Within HISS, a trivalent silicon defect bonded to three oxygen atoms near the SiO2/Si(001) interface in model 4 (3.8 Å into the amorphous SiO2 from interface 1, Fermi level at the VBM of Si, against H2 molecules) (remark: one site in one model; not checked against measurements) is found to have a defect formation energy from the H-passivated site, charge state +1 of 0.63 eV, a defect formation energy from the H-passivated site, charge state 0 of 2.07 eV and a defect formation energy from the H-passivated site, charge state -1 of 4.60 eV.